DFT results

- NbMo2CN2 in P-6m2, +0.5% biaxial strain in the (11-20) plane: LDA density of states within about 0.2 eV of the Fermi level 0.292 states/eV per atom
- hafnium nickel silicide (HfNiSi$_{2}$) in Pmn2$_{1}$, (001) in-plane biaxial strain of +1.5%: PBEsol density of states within about 0.2 eV of the Fermi level 0.296 states/eV per atom, energy relative to the unstrained cell 5.863 meV/atom, mean in-plane stress, positive in tension 4.478 GPa
- RuAl in Pm-3m, on the lattice of NiAl: PBE density of states within about 0.2 eV of the Fermi level 0.678 states/eV per atom
- LiPtIn$_{2}$ intermetallic in Fm-3m: WC density of states within about 0.2 eV of the Fermi level 0.250 states/eV per atom, mean Fermi velocity 10.84 10⁵ m/s
- Ga3 In1 N3 Sb1 in Pmm2: PBE density of states within about 0.2 eV of the Fermi level 0.130 states/eV per atom
- Sr2RuNbO6 in P4/mmm: PBE density of states within about 0.2 eV of the Fermi level 0.256 states/eV per atom, spin polarisation near the Fermi level -43.28 %, largest spin moment on one atom 0.852 μB
- titanium iridium cobalt silicide (TiIrCo$_{2}$Si$_{4}$) in Pm: PW91 density of states within about 0.2 eV of the Fermi level 0.730 states/eV per atom
- titanium trialuminide in I4/mmm, cell parameters taken from VAl$_{3}$: r2SCAN density of states within about 0.2 eV of the Fermi level 0.400 states/eV per atom, mean Fermi velocity 4.925 10⁵ m/s
- barium iron zirconium oxide (BaFe$_{2}$ZrO$_{6}$) in P4/mmm: r2SCAN density of states within about 0.2 eV of the Fermi level 0.434 states/eV per atom, spin polarisation near the Fermi level -60.74 %
- tungsten titanium silicide (WTi$_{3}$Si$_{4}$) in Pmm2, ε_[001] = -1%, uniaxial: r2SCAN (remark: doubtful: the average over energy may be far from the value at the Fermi level itself, and can even change the other way) density of states within about 0.2 eV of the Fermi level 0.431 states/eV per atom
- lanthanum ruthenium aluminum oxide (La$_{2}$RuAlO$_{6}$) in P4/mmm, at 3 GPa: PBEsol density of states within about 0.2 eV of the Fermi level 0.347 states/eV per atom
- lithium niobium oxide (Li$_{4}$NbO$_{4}$) in I4/m, (001) in-plane biaxial strain of +1%: PBEsol (remark: doubtful: the k-mesh, or the interpolation on it, may be too coarse) density of states within about 0.2 eV of the Fermi level 0.030 states/eV per atom